First-principles data

MgZnSe2 in P-4m2, Fe on Zn's site, an ordered alloy by DD-RSH-CAM (remark: this method missed its lab check) -> maximum stable charge state, q_max 1 e, lowest stable charge state q 0.00 e
Al4Sb3As in P-43m, interstitial C, an ordered alloy by r2SCAN+rVV10 with HSE06 band edges (remark: a lower state may be missing) -> maximum stable charge state, q_max 1 e
1T-hafnium disulfide, Bi on the Hf site (Bi_Hf) by r2SCAN+rVV10 with HSE06 band edges (remark: a further charge may be stable; this method missed its lab check) -> maximum stable charge state, q_max 0.00 e, lowest stable charge state q -1 e